| crystal | space group | case | functional | remark | result |
|---|---|---|---|---|---|
| HfTiO$_{4}$ (hafnium titanate) | - | thin (001)-oriented layer, about 7 Å thick (on the ordered crystal's own axes) | WC | - | calculated smallest direct gap 3.391 eV |
| Nb2HfO6 | P42/mnm | (001) surface, 17.9 Å film | SevenNet-0 (machine-learned potential) | - | surface energy 1.04 J/m² |
| intermetallic MnFeAl$_{2}$Sn$_{2}$ | #115 | (001) face, 17.9 Å film | PBEsol | - | work function 4.57 eV |
| Cd2 S1 Se2 Zn1 | #8 | - | PBE0@PBE | - | calculated widest gap near the Fermi level 2.225 eV; calculated gap between filled and empty levels 2.225 eV |
| gallium aluminum arsenide (GaAlAs$_{2}$) | #156 | As-site Si (SiAs) (site 1 of 6), 1 in 18 | PBE | doubtful | net spin moment of the cell 0.323 μB; largest spin moment on one atom 0.027 μB |
| B2 MgRh | - | (110) face, 4.4 Å film | LDA | - | calculated band gap 0.00 eV |
| Ge1 Sb2 Se1 Te3 | #160 | neutral Sb vacancy (VSb) (site 1 of 2), 28-atom cell, from the pure elements | rev-vdW-DF2 | - | defect formation energy 1.49 eV |
| intermetallic SrZrBi$_{2}$ | #166 | - | PBEsol | without LO-TO splitting | top optical phonon 160 cm⁻¹ |